Computed values

Crystal; Symmetry; System; Functional; Result; experiment
TaSn2S3Se3; -; freestanding sheet; DFT-PBE; "a-axis lattice constant 3.651 Å; lattice constant b 20.08 Å; separation of the outermost nuclei along the surface normal 3.356 Å"; -
cubic HgTe; F-43m; -; DFT-PBEsol; "a-axis lattice constant 6.527 Å; mass density 7.840 g/cm³; mean NN distance 2.826 Å; mean Hg–neighbor distance (4 nearest neighbors) 2.826 Å"; a = 6.462 Å (zincblende, 298 K), density 8.079 g/cm³ (single crystal, 290 K)
Nb3Sb; P42/mmc; vanadium substitutional on Nb (site 1 of 2), biaxial ε_∥ = -2.4% on (001), doping level 1/24; DFT (LDA); "a-axis lattice constant 5.078 Å; c-axis length 5.279 Å; mean dopant-site bond length (CN = 14) 2.975 Å; relative change in volume per atom -0.359 %"; -
ordered In0.5Ga1.5O3; Cm; -; DFT-PBE; "a-axis lattice constant 12.81 Å; lattice constant b 3.177 Å; c-axis length 6.010 Å; mass density 5.851 g/cm³; mean NN distance 1.910 Å; mean Ga–neighbor distance (4 nearest neighbors) 1.925 Å"; -
In5As3Sb2; Imm2; -; DFT-PBE; "a-axis lattice constant 4.511 Å; lattice constant b 22.53 Å; c-axis length 6.334 Å; mass density 5.377 g/cm³; mean NN distance 2.712 Å; shortest interatomic distance 2.675 Å"; -
Li4CaMgSi2; R3m; -; DFT-PBEsol; "a-axis lattice constant 4.489 Å; c-axis length 25.17 Å"; -
A15 Nb3Al; Pm-3n; Fe substitutional on Al, on 1 of 8 sublattice sites; DFT-PBEsol; "a-axis lattice constant 5.123 Å; mean dopant-site bond length (CN = 12) 2.822 Å; relative change in volume per atom -0.940 %"; -
NbRuB; P-62m; S substituting for B (9-fold site), 11.1% S; DFT-PBE; "a-axis lattice constant 6.291 Å; c-axis length 3.302 Å; mean dopant-site bond length (CN = 9) 2.568 Å; relative change in volume per atom 1.907 %"; -
3C-SiC; F-43m; N substitutional on C, on 1 of 27 sublattice sites; DFT-PBEsol; "a-axis lattice constant 4.351 Å; mean dopant-site bond length (CN = 4) 1.912 Å; relative change in volume per atom -0.527 %"; -
ZrSi3O8; Cmmm; -; DFT-PBEsol; "a-axis lattice constant 6.025 Å; lattice constant b 6.301 Å; c-axis length 5.719 Å; mass density 4.642 g/cm³; mean NN distance 1.814 Å; shortest interatomic distance 1.760 Å"; -
BN; P-6m2; -; rVV10; "a-axis lattice constant 2.521 Å; c-axis length 6.577 Å; mass density 2.276 g/cm³; mean NN distance 1.456 Å; average layer spacing d_avg 3.289 Å"; "a = 2.504, c = 6.674 Å (α-BN, graphite type); BN (cubic (β), F-43m): density 3480 kg/m³"
Hf3SnO8; C2/m; -; DFT-PBE; "a-axis lattice constant 9.709 Å; lattice constant b 6.459 Å; c-axis length 4.856 Å; mass density 8.530 g/cm³; mean NN distance 2.092 Å; mean Sn–neighbor distance (6 nearest neighbors) 2.099 Å"; -
BiSbTe3; R3m; -; PBE+D3(BJ); "a-axis lattice constant 4.332 Å; c-axis length 29.96 Å; mass density 7.301 g/cm³; mean NN distance 3.064 Å; average layer spacing d_avg 9.988 Å"; -
ordered Sn0.25Ge0.375Si0.375; Cm; Ga substitutional on Sn (next to 2 Ge and 2 Si), dopant: Ga, 12.5%; DFT-PBEsol; "a-axis lattice constant 15.20 Å; lattice constant b 4.025 Å; c-axis length 7.092 Å; mean dopant-site bond length (CN = 4) 2.448 Å; relative change in volume per atom -1.386 %"; -
ordered GaP0.6As0.4; R3m; -; DFT-PBE; "a-axis lattice constant 3.960 Å; c-axis length 48.52 Å; mass density 4.472 g/cm³; mean NN distance 2.403 Å; shortest interatomic distance 2.384 Å"; -
TiTa3C4; Pmmm; Hf substitutional on Ta (site 2 of 2), on 1 of 12 sublattice sites; DFT-PBE; "a-axis lattice constant 3.151 Å; lattice constant b 4.454 Å; c-axis length 6.296 Å; mean dopant-site bond length (CN = 6) 2.263 Å; relative change in volume per atom 0.670 %"; -
Li; -; (11-20) slab, ca. 8 Å thick; DFT-PBEsol; "a-axis lattice constant 3.424 Å; lattice constant b 3.850 Å; mean NN distance 2.981 Å; separation of the outermost nuclei along the surface normal 6.466 Å"; -
HfNbW2C3; R3m; Ti substitutional on Nb, on 1 of 4 sublattice sites; DFT-PBE; "a-axis lattice constant 3.139 Å; c-axis length 30.26 Å; mean dopant-site bond length (CN = 3) 2.157 Å; relative change in volume per atom -0.332 %"; -
ordered WS1.5Se0.5; R3m; -; PBE+D3(BJ); "a-axis lattice constant 3.188 Å; c-axis length 36.76 Å"; -
Zr3Co2Ni2Si5; Pmm2; Fe substitutional on Co (next to 6 Si and 2 Zr), on 1 of 4 sublattice sites; DFT-PBE; "a-axis lattice constant 4.026 Å; lattice constant b 4.061 Å; c-axis length 11.56 Å; mean dopant-site bond length (CN = 8) 2.519 Å; relative change in volume per atom 0.079 %"; -
AgGaNBr; R3m; -; DFT-PBEsol; "a-axis lattice constant 3.324 Å; c-axis length 21.22 Å"; -
Cd5ZnSe3Te3; Cm; -; DFT-r2SCAN; "a-axis lattice constant 16.49 Å; lattice constant b 4.432 Å; c-axis length 10.53 Å"; -
A15 Nb3Ge; -; Al substitutional on Ge, on 1 of 8 sublattice sites; DFT-r2SCAN; "a-axis lattice constant 5.149 Å; mean dopant-site bond length (CN = 12) 2.896 Å; relative change in volume per atom 0.278 %"; -
SnGeSb2Te5; Cm; As substitutional on Te (site 2 of 5), on 1 of 20 sublattice sites; DFT-r2SCAN; "a-axis lattice constant 13.60 Å; lattice constant b 6.142 Å; c-axis length 9.606 Å; mean dopant-site bond length (CN = 4) 2.839 Å; relative change in volume per atom -0.929 %"; -
Pd4Se; P-421c; -; DFT-PBEsol; "a-axis lattice constant 5.219 Å; c-axis length 5.636 Å; mass density 10.92 g/cm³; mean NN distance 2.454 Å; shortest interatomic distance 2.454 Å"; a = 5.234, c = 5.647 Å (tetragonal), density 10.74 g/cm³ (pycnometry)
FeNiB2; Pmn21; Mn substitutional on Fe, dopant: Mn, 12.5%; DFT-PBE; "a-axis lattice constant 2.981 Å; lattice constant b 5.380 Å; c-axis length 3.971 Å; mean dopant-site bond length (CN = 7) 2.126 Å; relative change in volume per atom 0.710 %"; -
BiSbSeTe2; R3m; +2.4% biaxial strain in the (0001) plane; PBE+D3(BJ); "a-axis lattice constant 4.346 Å; c-axis length 28.72 Å"; -
WTi3C4; R-3m; Ta substitutional on Ti (site 2 of 2), on 1 of 12 sublattice sites; DFT-r2SCAN; "a-axis lattice constant 3.066 Å; c-axis length 30.15 Å; mean dopant-site bond length (CN = 6) 2.183 Å; relative change in volume per atom 0.633 %"; -
TiSnS3Se; P3m1; N substitutional on S (site 1 of 3), biaxial ε_∥ = +1.6% on (0001), doping level 1/12; PBE+D3(BJ); "a-axis lattice constant 3.615 Å; c-axis length 11.10 Å; mean dopant-site bond length (CN = 3) 2.167 Å; relative change in volume per atom -2.907 %"; -
HfTiS2Se2; P3m1; As substituting for S (next to 3 Hf), 1 in 8; rVV10; "a-axis lattice constant 3.633 Å; c-axis length 11.84 Å; mean dopant-site bond length (CN = 3) 2.676 Å; relative change in volume per atom -0.849 %"; -
SnCuO2; P4mm; Cd substitutional on Cu, on 1 of 8 sublattice sites; PBE+D3(BJ); "a-axis lattice constant 3.855 Å; c-axis length 4.198 Å; mean dopant-site bond length (CN = 4) 2.317 Å; relative change in volume per atom 3.524 %"; -
InGaAs2; Amm2; -; DFT-r2SCAN; "a-axis lattice constant 4.157 Å; lattice constant b 16.65 Å; c-axis length 11.79 Å"; -